Calculated properties

compound  system  method  remark  result
low-cristobalite SiO2(101) (single-silanol coverage: 4.9 nm⁻²)  band of the symmetric C-H stretch of CH2 bonded to two C (mixed with the C-H stretch of CH2 bonded to two C; one mode per cell) at the reacting site after the step O-H* + Ir(MeCp)(chd) → O-Ir(chd)* + MeCpH (chd = 1,3-cyclohexadiene), in-plane cell area of 1.6 nm²  rev-vdW-DF2  the product may have lower forms  average bond length for the stretching mode 1.107 Å
Si(100)-(2×1), with one H on each dimer atom  band of the Hf-O stretch of O bonded to C and Hf (one mode per cell) at the reacting site after the step Si-H* + Hf(MeCp)2Me(OMe) → Si-Hf(MeCp)2(OMe)* + CH4, 1.2 nm² cell  rev-vdW-DF2  the product may have lower forms  average bond length for the stretching mode 1.937 Å
hydroxylated m-HfO2(-111) with 2.3 terminal and 2.3 bridging OH groups per nm²  band of the Hf-O stretch of OH bonded to Hf and Zn (one mode per cell) at the reacting site after the step O-H* + ZnEt2 → O-ZnEt* + C2H6, in-plane cell area of 1.3 nm²  PBEsol  the product may have lower forms  average bond length for the stretching mode 2.084 Å
a-InGaZnO4 terminated by OH at an areal density of 6.9 nm⁻²  band of the Al-O stretch of OH bonded to Al and Zn (mixed with the Al-O stretch of OH bonded to Al and In; one mode per cell) at the reacting site after the step O-AlCl2* + H2O → O-AlCl(OH)* + HCl (earlier: AlCl3 monomer binds at O-H and loses Cl as HCl), in-plane cell area of 1.2 nm²  rev-vdW-DF2  one small patch, and a learned potential made the glass; the product may have lower forms  average bond length for the stretching mode 1.802 Å
bare Ru(0001)  band of the symmetric In-C stretch of CH3 bonded to In (one mode per cell) at the reacting site after the step InMe3 → InMe2* + Me*, 1.0 nm² cell  rev-vdW-DF2  the product may have lower forms  average bond length for the stretching mode 2.206 Å
bare Mo(110) surface  band of the C-H stretch of CH bonded to two C and three Mo (the lower in wavenumber of 2 such; one mode per cell) at the reacting site after the step Pt(MeCp)Me3 → Pt(MeCp)Me2* + Me*, in-plane cell area of 1.1 nm²  r2SCAN+rVV10  other bonds also changed, which the equation doesn't show; the product may have lower forms  average bond length for the stretching mode 1.104 Å; bond-parallel Cartesian force constant k∥ between the two bonded atoms 27.3 eV/Å²